Within PBEsol with the coupling to phonons, Li<sub>2</sub>Cu<sub>3</sub>Si (space group R-3m, rhombohedral) is found to have a Sommerfeld coefficient of 7.62 mJ/(mol K²).